DFT results

PBEsol predicts that the (101) surface of NdCo2P2 [I4/mmm] (3.5 Å film) has a maximum spin magnetic moment on a single atom of 3.169 μB.
LDA predicts that BaAuZnIn(11$\bar{2}$0) [R3m, rhombohedral] (6.8 Å thick) has a work function φ of 2.46 eV.
PET-MAD-S 1.6 (machine-learned potential) predicts that Nb$_{3}$Ru$_{3}$GeSi$_{2}$ [P$\bar{6}$2m, hexagonal] has a modulus of rigidity (Hill average) of 83.58 GPa, a modulus of elasticity (Hill average) of 221.2 GPa, an elastic stiffness constant C$_{11}$ of 358.4 GPa, an elastic stiffness constant C$_{12}$ of 131.1 GPa, an elastic stiffness constant C$_{13}$ of 168.4 GPa and an elastic stiffness constant C$_{33}$ of 244.0 GPa.
LDA gives Sc$_{3}$AlAs$_{4}$S$_{16}$ [I$\bar{4}$, tetragonal] a formation enthalpy of -0.67 eV/atom.
SevenNet-l3i5 (machine-learned potential) predicts that Cr substituting for V in Ta2V3Mo [R-3m] (1 in 12) has an energy of substitution of -0.22 eV.
r2SCAN gives a neutral Ta vacancy (V$_{Ta}$) in MgTaRh$_{2}$ [I4/mmm, tetragonal] (periodic cell with 32 atoms) a N(E) within ~0.4 eV of E$_{F}$ of 0.401 states/eV per atom.
r2SCAN predicts that the (010) surface of Mg2GaGe [P21/m] (6.0 Å film) has a specific surface energy of 0.81 J/m2.
PBEsol gives Co$_{2}$Ni$_{5}$Pd [Pm, monoclinic] a N(E) within ~0.4 eV of E$_{F}$ of 1.312 states/eV per atom, a near-E$_{F}$ spin polarization of -63.67 %, a maximum spin magnetic moment on a single atom of 1.736 μB and a formation energy referenced to the R$\bar{3}$m phases of CoNi$_{3}$ and CoPd$_{3}$ of 37.13 meV/atom.
PBEsol gives a neutral Te vacancy (V$_{Te}$) (next to 6 Sb) in Ge$_{3}$Sb$_{2}$Se$_{3}$Te$_{3}$ [P1, triclinic] (33-site supercell, all Δμ = 0 relative to the elemental phases) (remark: doubtful: it includes the strain energy of another functional's geometry) an E$_{form}$ of 1.52 eV.
HSE06 predicts that Ga$_{4}$Al$_{2}$As$_{5}$P [C222, orthorhombic] has a calculated bandgap energy of 1.99 eV.
r2SCAN predicts that Te substituting for Se in Y5SnSe4 [I4/m] (1 in 12) has a N(E) within ~0.4 eV of E$_{F}$ of 0.410 states/eV per atom.
PBEsol gives Cs$_{2}$MgI$_{4}$(100) [I4/mmm, tetragonal] (14.5 Å thick) a CBM depth below vacuum of 2.77 eV.
r2SCAN predicts that CoAl$_{3}$(10$\bar{1}$0) [P$\bar{3}$m1, trigonal] (14.6 Å thick) has a calculated bandgap energy of 0.00 eV.
PBEsol predicts that a substitutional Pt dopant (Pt$_{Pd}$) in fcc Pd (1 out of 27) has an energy of substitution of -0.11 eV.
PBEsol predicts that Y$_{2}$Pt$_{2}$Bi(100) [P4/mbm, tetragonal] (11.8 Å thick) has a N(E) within ~0.2 eV of E$_{F}$ of 0.457 states/eV per atom.
HSE06 gives a Cl substitutional on O (Cl$_{O}$) (1-fold site) in SrCaS$_{2}$O$_{8}$ [P$\bar{3}$m1, trigonal] (1 out of 24) an energy of substitution of 3.28 eV.
r2SCAN predicts that Sc$_{5}$SnBi$_{4}$(100) [I4/m, tetragonal] (9.4 Å thick) has a specific surface energy of 0.81 J/m2.
HSE06 predicts that K$_{3}$BP$_{2}$(110) [C2/c, monoclinic] (18.5 Å thick) has an ionisation energy of 3.20 eV.
PBEsol predicts that CaZnGe(11$\bar{2}$0) [P6$_{3}$/mmc, hexagonal] (6.4 Å thick) has a specific surface energy of 1.20 J/m2.
PBEsol predicts that Y$_{2}$SnC [P6$_{3}$/mmc, hexagonal] has an elastic stiffness constant C$_{33}$ of 159.3 GPa, an elastic stiffness constant C$_{44}$ of 51.47 GPa, a ν$_{VRH}$ of 0.246, a longitudinal wave velocity of the polycrystalline aggregate of 5.102 km/s, a transverse wave speed c$_{T}$ in a polycrystalline solid of 2.963 km/s and a Θ$_{D}$ (elastic) of 350.4 K.
r2SCAN predicts that a (0001) thin film of V (ca. 11 Å thick, outermost vanadium exchanged for titanium) has a work function φ of 3.12 eV.
PBEsol predicts that Yb$_{2}$Ni$_{4}$AsP$_{3}$ [Amm2, orthorhombic] (remark: doubtful: it relaxed to a cell whose proportions differ from the given one's by over 8%) has a calculated bandgap energy of 0.00 eV.
r²SCAN+rVV10 gives CaMg$_{2}$Cu$_{4}$ [I4/mmm, tetragonal] (remark: doubtful: it includes the strain energy of another functional's geometry) a formation enthalpy of -0.03 eV/atom.
HSE06 predicts that Ca$_{2}$ZnO$_{3}$ [Immm, orthorhombic] has a calculated max. energy gap near E$_{F}$ of 4.432 eV and a calculated HOMO-LUMO energy gap ΔE$_{HL}$ of 4.432 eV.
r2SCAN predicts that a neutral Fe-on-Ga antisite (Fe$_{Ga}$) in FeCo$_{2}$Ga$_{4}$ [I4/mmm, tetragonal] (periodic cell with 28 atoms) (remark: doubtful) has a near-E$_{F}$ spin polarization of 13.19 %.
PBEsol predicts that Li substituting for Cu in PtCu3 [Pm-3m] (1 in 24) has a N(E) within ~0.4 eV of E$_{F}$ of 0.480 states/eV per atom.
MACE-MPA-0 (machine-learned potential) gives Sc$_{2}$Ge [P4/nmm, tetragonal] a modulus of rigidity (Hill average) of 46.51 GPa, a modulus of elasticity (Hill average) of 114.5 GPa, an elastic stiffness constant C$_{11}$ of 113.5 GPa, an elastic stiffness constant C$_{12}$ of 54.78 GPa, an elastic stiffness constant C$_{13}$ of 35.71 GPa and an elastic stiffness constant C$_{33}$ of 162.8 GPa.
PBEsol gives Sc4Rh8Zn2CdGa [I4/mmm] a N(E) within ~0.4 eV of E$_{F}$ of 0.428 states/eV per atom.
r2SCAN predicts that TiW$_{3}$(010) [Immm, orthorhombic] (8.9 Å thick) has a N(E) within ~0.2 eV of E$_{F}$ of 0.915 states/eV per atom.
HISS predicts that Co$_{3}$CuAu$_{5}$In$_{6}$ [Cm, monoclinic] (near pair) (remark: doubtful) has a total magnetic moment per cell of 11.86 μB.
optB88-vdW gives a S substitutional on Se (S$_{Se}$) (site 2 of 4) in TaWSe$_{2}$Te$_{2}$ [P3m1, trigonal] (1 out of 12) a N(E) within ~0.4 eV of E$_{F}$ of 0.411 states/eV per atom.
r²SCAN+D3(BJ)-ATM gives Ca2BiF [P21/c] a volume per atom of 25.9 Å3/atom.